- Hg3Zn2SeTe4(0 1 0) slab in Cm, thickness t = 6.7 Å: LDA valence band maximum below the vacuum level 5.33 eV